Simulation summary

1. Mo(110)/w-Al0.67Sc0.33N(0001)/Mo(110) capacitor in short circuit, 8 cation planes thick, ordered alloy with zigzag chains of the rarer cation, bcc Mo strained to fit the film, single domain, with Mg in place of all the outermost cations at its top interface, polarized away from the top interface, planes counted from the interface that the polarization points away from: r2SCAN+rVV10 (remark: not checked against measurements) density of states at the Fermi level in cation plane 1 0.011 per eV per cation, density of states at the Fermi level in cation plane 2 0.0013 per eV per cation, density of states at the Fermi level in cation plane 3 0.00025 per eV per cation, density of states at the Fermi level in cation plane 4 6.2e-05 per eV per cation, density of states at the Fermi level in cation plane 5 0.00024 per eV per cation, density of states at the Fermi level in cation plane 6 0.0013 per eV per cation
2. Au(001)/w-Al0.67Sc0.33N(0001)/Au(001) capacitor in short circuit, 8 cation layers thick, ordered alloy with zigzag minority-cation chains, fcc Au strained to match the film, abrupt interfaces, single domain, layers numbered from the interface the polarization points away from: r2SCAN+rVV10 (remark: not checked against measurements) density of states at the Fermi level in cation plane 1 0.0063 per eV per cation, density of states at the Fermi level in cation plane 2 0.0030 per eV per cation, density of states at the Fermi level in cation plane 3 0.00031 per eV per cation, density of states at the Fermi level in cation plane 4 9.1e-05 per eV per cation, density of states at the Fermi level in cation plane 5 0.00012 per eV per cation, density of states at the Fermi level in cation plane 6 0.00050 per eV per cation
3. polar tetragonal (P4mm) BaTiO3(001) slab between the (001) faces of two short-circuited platinum electrodes, TiO2-terminated, 17 cation planes thick, fcc Pt electrodes lattice-matched to the film, sharp monodomain model, top interface's terminal cations fully replaced by Nb, P up toward the top interface, cation planes numbered from the bottom (P-tail) interface: r2SCAN+rVV10 (remark: not checked against measurements) density of states at the Fermi level in cation plane 1 0.10 per eV per cation, density of states at the Fermi level in cation plane 2 0.0071 per eV per cation, density of states at the Fermi level in cation plane 3 0.0056 per eV per cation, density of states at the Fermi level in cation plane 4 0.00015 per eV per cation, density of states at the Fermi level in cation plane 5 0.00023 per eV per cation, density of states at the Fermi level in cation plane 6 3.5e-06 per eV per cation
4. a shorted capacitor of polar (Pca21) ZrO2 (001) between Ti-ended TiN(111) electrodes, 8 cation planes thick, rock-salt TiN strained to fit the film, abrupt single-domain model, polarization counted from cubic fluorite, polarized from bottom to top, with one O moved from the film's outermost layer into the electrode at the top interface, one per 80 Å², neutral cell, planes counted from the interface that the polarization points away from: r2SCAN+rVV10 (remark: not checked against measurements; an electrode reconstructed; the defect may be spread over several sites) density of states at the Fermi level in cation plane 1 0.25 per eV per cation, density of states at the Fermi level in cation plane 2 0.019 per eV per cation, density of states at the Fermi level in cation plane 3 0.0021 per eV per cation, density of states at the Fermi level in cation plane 4 0.00070 per eV per cation, density of states at the Fermi level in cation plane 5 0.0025 per eV per cation, density of states at the Fermi level in cation plane 6 0.035 per eV per cation
5. a shorted capacitor of wurtzite Al0.67Sc0.33N (0001) between Ti-ended TiN(111) electrodes, 8 cation planes thick, ordered alloy with zigzag chains of the rarer cation, rock-salt TiN strained to fit the film, single domain, with Si in place of all the outermost cations at its top interface, polarized away from the top interface, planes counted from the interface that the polarization points away from: r2SCAN+rVV10 (remark: not checked against measurements; the electrode is strained by up to 5.6%; an interface reacted) density of states at the Fermi level in cation plane 1 0.027 per eV per cation, density of states at the Fermi level in cation plane 2 0.017 per eV per cation, density of states at the Fermi level in cation plane 3 0.0040 per eV per cation, density of states at the Fermi level in cation plane 4 0.00074 per eV per cation, density of states at the Fermi level in cation plane 5 0.00023 per eV per cation, density of states at the Fermi level in cation plane 6 0.00071 per eV per cation
6. short-circuited Pt(111)/Hf0.5Zr0.5O2(111)/Pt(111) capacitor with the film in the ferroelectric Pca2_1 phase, 6 cation planes thick, ordered alloy, fcc Pt strained to fit the film, abrupt single-domain model, polarization counted from cubic fluorite, with 1 O added for each outermost cation at its top interface, polarized toward the top interface, planes counted from the interface that the polarization points away from: r2SCAN+rVV10 (remark: not checked against measurements; an electrode reconstructed) density of states at the Fermi level in cation plane 1 0.026 per eV per cation, density of states at the Fermi level in cation plane 2 0.0017 per eV per cation, density of states at the Fermi level in cation plane 3 9.4e-05 per eV per cation, density of states at the Fermi level in cation plane 4 5.9e-05 per eV per cation, density of states at the Fermi level in cation plane 5 0.00093 per eV per cation, density of states at the Fermi level in cation plane 6 0.016 per eV per cation
7. W(110)/w-Al0.67Sc0.33N(0001)/W(110) capacitor in short circuit, 8 cation planes thick, ordered alloy with zigzag chains of the rarer cation, bcc W strained to fit the film, abrupt single-domain model, with 1/3 N added for each outermost cation at its top interface, polarized toward the top interface, planes counted from the interface that the polarization points away from: r2SCAN+rVV10 (remark: not checked against measurements) density of states at the Fermi level in cation plane 1 0.047 per eV per cation, density of states at the Fermi level in cation plane 2 0.0046 per eV per cation, density of states at the Fermi level in cation plane 3 0.00058 per eV per cation, density of states at the Fermi level in cation plane 4 8e-05 per eV per cation, density of states at the Fermi level in cation plane 5 9.1e-05 per eV per cation, density of states at the Fermi level in cation plane 6 0.00053 per eV per cation
8. wurtzite AlN(0001) sandwiched between short-circuited Ru(0001) electrodes, 8 cation planes thick, hcp Ru strained to fit the film, abrupt single-domain model, with 2/3 N added for each outermost cation at its top interface, polarized away from the top interface, planes counted from the interface that the polarization points away from: r2SCAN+rVV10 (remark: not checked against measurements) density of states at the Fermi level in cation plane 1 0.0043 per eV per cation, density of states at the Fermi level in cation plane 2 0.00039 per eV per cation, density of states at the Fermi level in cation plane 3 4.2e-05 per eV per cation, density of states at the Fermi level in cation plane 4 1.1e-05 per eV per cation, density of states at the Fermi level in cation plane 5 4.2e-05 per eV per cation, density of states at the Fermi level in cation plane 6 0.00039 per eV per cation